DFT results

crystal, space group, case, method, remark, top optical phonon [cm-1]
ZnIn3AsTe4, P1, -, PET-OMat-S+D3(BJ) (machine-learned potential), without LO-TO splitting, 221
L10 NiPd, -, -, HISS, doubtful: it relaxed to a cell whose proportions differ from the given one's by over 8%; without LO-TO splitting, 225
Ni2AuGa, P4/mmm, +1.2% biaxial strain in the (001) plane, DFT-r2SCAN, without LO-TO splitting, 235
GaAl₃SbAs₃, "R3m, no. 160", -, GFN1-xTB (tight binding), without LO-TO splitting, 350
TaRhIr₂, "P4/mmm, no. 123", -, DFT (LDA), without LO-TO splitting, 219
CaPbCdO2Cl2, Cm, -, SevenNet-l3i5 (machine-learned potential), without LO-TO splitting, 490
LaThN₂I, "P2₁/m, no. 11", at 1 GPa, HISS+SOC, without LO-TO splitting, 634
Cd4SSeTe2, P3m1, -, DFT-PBEsol, without LO-TO splitting, 266
beta-AuSe, -, uniaxial strain ∥ [001]: +1.5%, HSE06+D3(BJ), without LO-TO splitting, 237
BaCa₃Ge₈, "R32, no. 155", "uniaxial [0001] strain of -4.5%, laterally clamped", PET-MAD-S 1.6 (machine-learned potential), without LO-TO splitting, 256
InPO4, I-4, -, DFT-r2SCAN, without LO-TO splitting, 1036
YP5, P21/m, -, SG4, without LO-TO splitting, 498
LiAlS₂, "R3̄m, no. 166", -, PET-MAD-S 1.6 (machine-learned potential), without LO-TO splitting, 593
TaGaAl₂, "I4/mmm, no. 139", -, DFT-PBEsol, without LO-TO splitting, 365
Ba3In2O6, I4/mmm, +2% uniaxial strain along [110], DFT-PBEsol, without LO-TO splitting, 566
MgSc₃Ag₂, "P4/mmm, no. 123", -, DFT-HSE06, without LO-TO splitting, 259
ZnSnO₃, "R32, no. 155", -, PET-OMAD-S (machine-learned potential), without LO-TO splitting, 641
MgCdPbZnSe₄, "I4̄, no. 82", uniaxial strain ∥ [110]: -1%, DFT-PBEsol, without LO-TO splitting, 265
Ca₂Pd₃In, "R3̄m, no. 166", -, DFT-r2SCAN, without LO-TO splitting, 236
BaAgGa₃, "I4mm, no. 107", -, DFT-PBEsol, without LO-TO splitting, 173
GaB₃P₃Sb, "Cm, no. 8", -, DFT-r2SCAN, without LO-TO splitting, 728
TiAg₃Te₄, "P4̄3m, no. 215", -, MACE-MPA-0 (machine-learned potential), without LO-TO splitting, 225
NiCu2In, P4/mmm, -, DFT-r2SCAN, without LO-TO splitting, 230
Ta₂VCo₂Ru, "C2/m, no. 12", -, HSEsol, without LO-TO splitting, 350